Calculated properties

Task: estimate the HSE06 (relaxed in HSE06) + transition-state theory with r²SCAN prefactors result for interstitial H in amorphous In-W-O with an In/W atomic ratio of 14/1 (156-atom sample no. 3) (remark: a learned potential made the glass; the activation energy is too high, to judge by measurements on In-Ga-Zn oxides).
Answer: activation energy for defect diffusion (charge +1, 100–400 °C) 1.29 eV and log10 of the pre-exponential factor of the diffusion coefficient in cm²/s, q = +1, from 100 to 400 °C -1.8

Q: What does r²SCAN + transition-state theory give for H at an interstitial site in amorphous In-Al-Zn oxide (In:Al:Zn = 3:1:2 at. ratio) (154-atom sample no. 3) (remark: a learned potential made the glass; the activation energy is too high, to judge by measurements on In-Ga-Zn oxides)?
A: The activation energy for defect diffusion (charge +1, 100–400 °C) is 1.38 eV and the log10 of the pre-exponential factor of the diffusion coefficient in cm²/s, q = +1, from 100 to 400 °C is -0.8.

Q: What does HSE06 + transition-state theory with r²SCAN prefactors give for interstitial H in amorphous In-Si-O with an In/Si atomic ratio of 5/1 (155-atom sample no. 1) (remark: a learned potential made the glass; the activation energy is too high, to judge by measurements on In-Ga-Zn oxides)?
A: The activation energy for defect diffusion (charge +1, 100–400 °C) is 1.08 eV and the log10 of the pre-exponential factor of the diffusion coefficient in cm²/s, q = +1, from 100 to 400 °C is -2.1.